| Crystal | Space group | System | Theory | Remark | Result | experiment |
|---|---|---|---|---|---|---|
| BaGa2O4 (barium gallium oxide) | Cc, no. 9 | substitutional Al impurity at the Ga site (Al_Ga) (site 1 of 2), 1 out of 8 | r2SCAN-L | doubtful: it includes the strain energy of another functional's geometry | substitutional energy -2.89 eV | - |
| TaNbRu2 | P4/mmm | - | MACE-MPA-0 (machine-learned potential) | - | mixing energy relative to TaRu and NbRu in the P4/mmm structure -8.431 meV/atom | - |
| Cs2KMoBr3Cl3 | Fmm2 | - | HSE06 hybrid DFT | - | calculated Eg 3.44 eV | - |
| NbC | Amm2 | - | SevenNet-0 (machine-learned potential) | - | GH 111.6 GPa; aggregate Young's modulus Y (VRH) 290.6 GPa; single-crystal elastic constant C11 367.3 GPa; single-crystal elastic constant C12 123.5 GPa; single-crystal elastic constant C13 177.1 GPa; single-crystal elastic constant C33 593.4 GPa | NbC (B1, Fm-3m): shear modulus 188 GPa (300 K); NbC (Fm-3m): Young's modulus 580 GPa |
| (111) intermetallic PdIn2 surface | Fm-3m, no. 225 | film thickness 18.3 Å | HISS | doubtful | density of states N(E) averaged over approximately EF ± 0.2 eV 0.346 states/eV per atom | - |
| intermetallic Pd2Ag7 | P-31m, no. 162 | substitutional In impurity at the Ag site (In_Ag) (next to 10 Ag and 2 Pd), 1 out of 21 | r2SCAN meta-GGA | - | substitutional energy -0.24 eV | - |
| ScCr6Ge6 (scandium chromium germanide) | P6/mmm, no. 191 | (10-11) surface, film thickness 7.6 Å | GGA-PBEsol | doubtful: the cells may be in different spin or electronic states, so their differences needn't come from the stated change | magnetization M 0.17 μB/atom | - |
| Sr4Te3 (strontium telluride) | R-3m, no. 166 | neutral Te vacancy defect (Vac_Te) (site 2 of 2), 28-atom host supercell, Sr-rich regime | AM05 | doubtful: it includes the strain energy of another functional's geometry | defect formation enthalpy ΔHf 0.60 eV | - |
| VAlO3 (vanadium aluminum oxide) | P2_1/m, no. 11 | (010) surface, film thickness 12.2 Å | HSE06 hybrid DFT | not the ground state | mean NN distance 1.814 Å; distance between the top and bottom atomic planes of the slab 11.56 Å; smallest interatomic separation 1.724 Å | - |
| B2 InRh | - | - | DFT-LDA | - | density of states N(E) averaged over approximately EF ± 0.4 eV 0.496 states/eV per atom | - |
| CHf2Si | P6_3/mmc, no. 194 | - | PET-OMat-S (machine-learned potential) | - | single-crystal elastic constant C44 121.4 GPa; Poisson's ratio (Voigt–Reuss–Hill average) 0.249; aggregate compressional wave velocity VP 5.262 km/s; vt (polycrystal) 3.043 km/s; θD from the mean sound velocity 402.4 K | - |
| Cd2Zn5Te7 | R3m | neutral Te vacancy (site 2 of 7), 42-atom cell, from the pure elements | HSE06 hybrid DFT | doubtful: it includes the strain energy of another functional's geometry | defect formation enthalpy ΔHf 3.28 eV | - |
| Ti2GaC (titanium gallium carbide) | R-3m, no. 166 | (11-20) surface, film thickness 4.6 Å | r2SCAN meta-GGA | - | density of states N(E) averaged over approximately EF ± 0.2 eV 0.703 states/eV per atom | - |
| LiSrP (lithium strontium phosphide) | P6_3/mmc, no. 194 | (11-20) surface, film thickness 4.3 Å | GGA-PBEsol | - | IP 2.58 eV | - |
| CaZrFe4Si4 (calcium zirconium iron silicide) | P4/mmm, no. 123 | substitutional Ge impurity at the Si site (Ge_Si) (5-fold site), 1 out of 16 | HSE06 hybrid DFT | - | density of states N(E) averaged over approximately EF ± 0.4 eV 0.276 states/eV per atom; spin polarization around the Fermi energy -27.97 %; highest spin magnetic moment among all atomic sites 1.494 μ_B | - |
| intermetallic Nb5Mn4Ru | P4/mmm, no. 123 | - | WC | - | density of states N(E) averaged over approximately EF ± 0.2 eV 0.541 states/eV per atom | - |
| hcp Co | P6_3/mmc, no. 194 | substitutional Ga atom (Ga_Co), 1 out of 36 | GGA-PBEsol | - | substitutional energy -0.53 eV | - |
| GeOSc | P4/nmm, no. 129 | substitutional Se impurity at the O site (Se_O), 1 out of 8 | r2SCAN meta-GGA | - | substitutional energy 6.60 eV | - |
| ClSbTe | P3m1, no. 156 | nanosheet, 1L | HSE06+BSE | - | Eb^exc of the direct-exciton ground state 0.519 eV; lowest dipole-allowed exciton energy 2.063 eV | - |
| Zr3VTe8 (zirconium vanadium telluride) | R-3m, no. 166 | nanosheet, 1L | HISS | doubtful | work function 5.73 eV | - |
| ordered InP0.75As0.25 | Pmm2, no. 25 | substitutional Ge impurity at the As site (Ge_As), 1 out of 4 | rev-vdW-DF2 | doubtful: it includes the strain energy of another functional's geometry | substitutional energy 1.18 eV | - |
| Hf5Zr2N2 (hafnium zirconium nitride) | C2/m, no. 12 | substitutional O impurity at the N site (O_N), 1 out of 8 | r2SCAN meta-GGA | - | unit cell dimension a 10.29 Å; lattice parameter b 4.428 Å; lattice constant c 7.245 Å; ⟨dNN⟩ (dopant site, 6-fold coordination) 2.265 Å; relative change in volume per atom -0.149 % | - |
| (110) intermetallic AgZn2Ga surface | P4/mmm, no. 123 | film thickness 9.6 Å | HISS | doubtful | density of states N(E) averaged over approximately EF ± 0.2 eV 0.182 states/eV per atom | - |
| ScVB4 | - | (11-20) film, about 8 Å thick, with Lu for the outermost Sc | r2SCAN meta-GGA | - | density of states N(E) averaged over approximately EF ± 0.2 eV 0.299 states/eV per atom | - |
| (001) ordered Sn0.25Ge0.75 surface | Cmcm, no. 63 | 6.3 Å thick hydrogen-passivated film | r2SCAN meta-GGA | - | distance between the slab's top and bottom atomic planes, not counting H 4.167 Å; smallest separation between two non-hydrogen atoms 2.438 Å | - |
| TaW2SnS8 | - | P substituting for S (next to 3 W) in a sheet, 1 in 32 | WC | - | work function 5.83 eV | - |
| HgZn3S4 | P-43m | Cd substituting for Hg, 1 in 4 | r2SCAN meta-GGA | - | substitutional energy -1.20 eV | - |
| Al2B3GaN6 | Pm, no. 6 | neutral Ga on the Al site (Ga_Al) (site 2 of 2), calculated in a cell of 24 atoms | r2SCAN meta-GGA | - | calculated maximum gap around the Fermi energy 3.579 eV; calculated gap between the highest occupied and lowest unoccupied levels 3.579 eV | - |
| As3N2Ni4SbSr4 | P1, no. 1 | - | GGA-PBEsol | - | cell volume per atom 19.0 Å^3/atom | - |
| Ge5SeSnTe5 | P1, no. 1 | substitutional Cu impurity at the Sn site (Cu_Sn), 1 out of 4 | HSE06 hybrid DFT | - | calculated maximum gap around the Fermi energy 0.637 eV; calculated gap between the highest occupied and lowest unoccupied levels 0.000 eV | - |
| (10-10) intermetallic BaSr2Ag6 surface | P6/mmm, no. 191 | film thickness 7.1 Å | HSE06 hybrid DFT | - | calculated Eg 0.00 eV | - |
| MgHgZnS3 (magnesium mercury zinc sulfide) | Imm2, no. 44 | (100) surface, film thickness 7.9 Å | r2SCAN meta-GGA | - | EA 4.13 eV | - |